At the r²SCAN ΔSCF on r²SCAN+rVV10 geometries level, an O atom (in C4H10AlO4; bonded to O and C) of the adsorbed product of the step O-AlMe(OiPr)* + O3 → O-AlMe(OCMe2-OOOH)* (earlier: AlMe2(OiPr) monomer binds at O-H and loses Me as CH4) on hydroxylated α-Al2O3(0001), with 15.3 bridging OH per nm² (coverage 0.73 per nm²) (remark: not checked against measurements; the product may have lower forms; less sure, as electrons probably drifted into a level that the hole pulls down) shows a core-level O 1s binding-energy shift (relative to O bonded to O in gaseous O3) of -4.28 eV and a final-state (screening) part of the O 1s shift (relative to O bonded to O in gaseous O3) of -1.79 eV. According to PBE0-D3(BJ)/SMD//B3LYP-D4, the aqueous cleavage of the Si-P bond of SiH2(OH)-PH2 (a cluster model of phosphorus-doped silicon) by F⁻ with NH4⁺ (3 further explicit waters, etchant at 1 mol/L, its parts already together, associative path) (remark: this method missed its lab check; the change with temperature is unreliable) has a log10 of the Eyring rate per bond in s⁻¹ (80 °C, 1 mol/L of preassociated etchant) of 4.8. According to r²SCAN+rVV10 in VASP, an isolated Ge adatom on the bare InAs(110) surface (remark: this method missed its lab check on barriers) has a hopping diffusion barrier in the easiest direction of 0.478 eV. According to DFT-r2SCAN, an In atom (bonded to 6 O; 2.75 Å from the defect) at an O vacancy holding two H (charge +2; as one H on metal and a hydroxyl; the missing O was bonded to 1 In and 2 Zn; nearest metals Zn at 1.9 Å, Zn at 2.0 Å, In at 2.1 Å, In at 3.3 Å and Ga at 3.4 Å) in amorphous In-Ga-Zn oxide (In:Ga:Zn = 3:1:2) (remark: such values missed their lab check, which had only other elements; a learned potential made the glass) has a quadrupole coupling C_Q of ¹¹⁵In of 370 MHz and a field-gradient asymmetry η of 0.39. At the G0W0@ωB97X-D3(BJ)//ωB97X-D3(BJ) level, gaseous SiF2Cl2 (name: dichlorodifluorosilane) (remark: not checked against measurements) shows a binding energy of occupied level 11 (counted from the highest, with levels of like energy grouped) of 20.2 eV, a binding energy of occupied level 12 (counted from the highest, with levels of like energy grouped) of 26.3 eV, a binding energy of occupied level 13 (counted from the highest, with levels of like energy grouped) of 26.9 eV and a binding energy of occupied level 14 (counted from the highest, with levels of like energy grouped) of 38.5 eV. According to PBEsol ΔSCF on r²SCAN+rVV10 geometries, an F atom (bonded to Si; one of 2 alike) of intact adsorbed SiF4 on anatase TiO2(001) hydroxylated to 4.7 terminal OH groups/nm² (coverage 0.78 per nm²) (remark: its lab check passed, but had no case like this; the real surface's full reconstruction is left out) has a core-level F 1s binding energy (from the vacuum level of the adsorbate-free surface, calibrated to one measured line) of 692.01 eV. According to r²SCAN+rVV10//rev-vdW-DF2, the elementary step Ni(CH2CHCH2)2* → Ni(CH2CHCH2)(CH2CHCH)* + H* on the Si termination of NiSi2(111) at 5.2 nm⁻² I precoverage (1.15 nm² cell) (remark: the same calculation in rev-vdW-DF2 missed its lab check on clean surfaces' barriers) has an activation barrier from the adsorbed reactant of 0.87 eV, an energy of the transition state relative to the gas-phase reactant of -1.20 eV and an energy of the transition state less that on the clean surface, both relative to the gas of 0.59 eV. According to harmonic transition-state theory on optB88-vdW//rev-vdW-DF2, the surface reaction CHNH2_ads → NH2_ads + CH_ads on NiAl(100), Al termination (remark: the same calculation in rev-vdW-DF2 missed its lab check on barriers) has a log10 of the forward rate constant in s⁻¹ (200 °C) of 6.0, a log10 of the forward rate constant in s⁻¹ (300 °C) of 7.4, a log10 of the forward rate constant in s⁻¹ (400 °C) of 8.4 and a log10 of the backward rate constant in s⁻¹ (300 °C, per site at unit coverages) of -6.3. At the transition-state theory on r²SCAN+rVV10 level, the reaction F* + H* → HF(g) (recombinative desorption) at the two atoms of one dimer (Si-F and Ge-H) on 2×1-reconstructed Si(001) with all other surface sites terminated by Cl (2.36 nm² cell) (remark: this method missed its lab check on barriers; the products lie above the transition state) shows a log10 of the rate constant of crossing the barrier in s⁻¹ (400 °C) of -5.0, a log10 of the rate constant of crossing the barrier in s⁻¹ (600 °C) of -0.8, a log10 of the rate constant of crossing the barrier in s⁻¹ (800 °C) of 1.8 and a log10 of the rate constant of crossing the barrier in s⁻¹ (1000 °C) of 3.7. At the DFT-r2SCAN level, an interstitial N2 molecule in amorphous In-Ga-Zn oxide (In:Ga:Zn = 5:1:6) (mean over sites beside voids) (remark: a learned potential made the glass; not checked against measurements; a lower hop is often missed; one hop doesn't show how mobile it is) shows a lowest single-hop barrier (charge 0, N2 moves to another place) of 1.70 eV. According to DFT-HSE06, the cobalt interstitial in InAl3P4 [P-43m] (an ordered alloy) (remark: a lower state may be missing; this method missed its lab check on levels) has a zero phonon line (electron capture at charge +2) of 1.87 eV, a relaxation energy (electron capture at charge +2) of 0.20 eV, a mean phonon energy (electron capture at charge +2) of 38 meV, a lower bound on the Huang Rhys factor (electron capture at charge +2) of 5.4, a classical barrier to nonradiative capture (electron capture at charge +2) of 3.38 eV and an emission peak if radiative (electron capture at charge +2) of 1.66 eV. According to optB88-vdW//rev-vdW-DF2, N2H4* → NH2NH* + H* on Ru(0001) precovered with 11.8 F/nm² (1.02 nm² cell) (remark: not checked against measurements) has a reaction energy (each species adsorbed separately) of 1.16 eV. At the PBEsol ΔSCF on r²SCAN+rVV10 geometries level, a C atom (in CH3; bonded to 3 H, and to Si of the surface) of reacted Hf(MeCp)2Me(OMe) (split into C13H17ClHfO (with Cl from the slab, with no bond to the surface) and CH3 (on Si)) on Si(100)-(2×1), with one Cl on each dimer atom (coverage 0.42 per nm²) (remark: not checked against measurements; other products may be lower) shows a core-level C 1s binding-energy shift (relative to C bonded to 3 H and Hf in gaseous Hf(MeCp)2Me(OMe)) of 0.65 eV. According to DFT-r2SCAN, a free-standing [111] nanowire (d = 1.97 nm) of Ta (elemental tantalum) [Im-3m] (48 atoms per repeat, 300 K, current along the wire) (remark: not checked against measurements; its moments are unsure; another spin state competes; the k-mesh may miscount a channel) has a ballistic conductance (Fermi level shifted by -0.2 eV) of 28.7 G₀, a ballistic conductance (Fermi level shifted by -0.1 eV) of 26.9 G₀, a ballistic conductance (Fermi level shifted by +0.1 eV) of 28.5 G₀ and a ballistic conductance (Fermi level shifted by +0.2 eV) of 27.9 G₀. According to harmonic transition-state theory on rev-vdW-DF2, the reaction TaCpN* → Ta(Cp)* + N* on N-terminated ε-TaN(10-11) (remark: this method missed its lab check on barriers; the saddle has no imaginary mode on a rigid slab) has a log10 of the forward rate constant in s⁻¹ (200 °C) of 1.7, a log10 of the forward rate constant in s⁻¹ (300 °C) of 3.6, a log10 of the forward rate constant in s⁻¹ (400 °C) of 5.0 and a log10 of the backward rate constant in s⁻¹ (300 °C, per site at unit coverages) of 9.6. At the r²SCAN+rVV10 + harmonic transition-state theory on rescaled r²SCAN geometries and vibrations level, Cl migration by the interstitial mechanism in Mo3Si [Pm-3n] (remark: not checked against measurements; one hop wasn't confirmed by a DFT saddle, so a barrier may be higher; most of the impurity would be trapped at vacancies, so a measured diffusivity would be lower) shows a log10 of the diffusivity in m²/s (100 °C) of -10.6, a log10 of the diffusivity in m²/s (400 °C) of -9.0, a log10 of the diffusivity in m²/s (800 °C) of -8.3, an activation energy of diffusion (Arrhenius slope at 400 °C) of 0.25 eV and a log10 of the diffusion prefactor D0 in m²/s (400 °C) of -7.1. At the rev-vdW-DF2 level, SiH(CH3)3* → Si(CH3)3* + H* on Mo(110) precovered with 8.0 Cl/nm² (1.12 nm² cell) (remark: the layer rearranges into a higher form than its reference, and a lower one may exist) shows a Si-H distance in the transition state (breaking bond) of 1.89 Å, a magnitude of the transition state's imaginary frequency (rigid slab) of 313 cm-1, a net Bader charge on the adsorbate in the transition state of -0.13 e and a zero-point correction to the forward barrier of -0.05 eV. At the r²SCAN+rVV10 with HSE06 band edges level, interstitial Li in rhombohedral Bi2Se3 [R-3m] (with the pure elements as reservoirs) (remark: a lower state may be missing; not checked against measurements) shows a formation energy with Fermi level in mid gap of -1.89 eV and a most stable charge with Fermi level in mid gap of 1 e. At the DFT-r2SCAN level, an In atom (bonded to 6 O; 3.68 Å from the defect) at interstitial H (charge -1; as H on metal; nearest metals Zn at 1.7 Å, In at 2.0 Å, Zn at 2.5 Å, Zn at 3.2 Å and In at 3.3 Å) in amorphous In-Zn-O with In:Zn = 5:1 (remark: such values missed their lab check, which had only other elements; a learned potential made the glass; usually not the lowest form at this charge; the sign means little, as η is near 1) shows a quadrupole coupling C_Q of ¹¹⁵In of 158 MHz and a field-gradient asymmetry η of 0.93. At the r²SCAN+rVV10 level, a gain peak (mostly the Si-O stretch of O bonded to Al and Si) in the infrared difference spectrum (after less before, reacting groups only, field normal to the surface, 20 cm-1 line width) of the step Al-O-H* + Hf(NMe2)4 → Al-O-Hf(NMe2)3* + HNMe2 (earlier: AlMe3 monomer binds at O-H and loses Me as CH4, then H2O replaces the grafted group's Me with OH, releasing CH4 (twice)) on α-cristobalite SiO2(101) with 4.9 single silanols per nm² (1.6 nm² cell) (remark: not checked against measurements; the product may have lower forms) shows an infrared intensity gained (per cell, as that of one line of the same height) of 84 km/mol. According to PBEsol with a finer k-mesh on r²SCAN+rVV10 geometries, a shorted Hf0.5Zr0.5O2 FeCAP (Pca21 phase, (001) orientation) with RuAl(110) on both sides (8 cation planes thick, ordered alloy, CsCl-type RuAl strained to fit the film, abrupt single-domain model, polarization counted from cubic fluorite, with 1/2 N added for each outermost cation at its top interface, polarized away from the top interface) (remark: not checked against measurements; includes any change in the interface's reconstruction) has an energy change from the stoichiometric interface (relative to N2 at 0 K, uncorrected) of -0.85 eV per N added. According to RPBE//r²SCAN+rVV10, the reaction O-H* + WF6 → O-WF5* + HF (first ligand exchange) on hydroxylated hexagonal-phase La2O3 (0001) (OH coverage = 10.0 nm⁻²) (1.20 nm² cell) (remark: r2SCAN+rVV10 missed its lab check on barriers; a higher saddle may lie on the way; other bonds change too) has a transition-state energy (relative to the separated reactants) of -0.36 eV and a reverse barrier (from the adsorbed products) of 0.89 eV. According to ωB97M-V/SMD//B3LYP-D4 with no outer waters and a literature proton hydration energy, the aqueous half-reaction [WOF(OH)3]⁻ + H2O + e⁻ ⇌ [WF(OH)5]²⁻ (remark: this method missed its lab check; the method's mean absolute error on like measurements is 0.49 V) has a standard reduction potential vs SHE of -1.77 V. According to r²SCAN-D4//ωB97X-D3(BJ), the gas-phase dissociative electron attachment e⁻ + VH(OEt)3 → VH(OEt)2⁻ + OEt (remark: not checked against measurements; a structure keeps a stray imaginary mode) has a thermochemical threshold energy at 0 K of 2.87 eV.